Crystal & System & Functional & Remark & Final kinetic energy of the scattered F atom [eV] & Percentage of initial kinetic energy retained by the reflected fluorine [%] \\
\hline
clean (110) surface of tungsten & one impact of a neutral 5 eV F atom, incident perpendicular to a 0 K slab, targeted 0.1 Å from the uppermost W atom, undeflected path passing 0.10 Å from a top W atom and 1.48 Å from one 2.1 Å below the top & r²SCAN molecular dynamics & not checked against measurements; the total energy wasn't well conserved; one trajectory, not a mean & 3.59 & 71.8 \\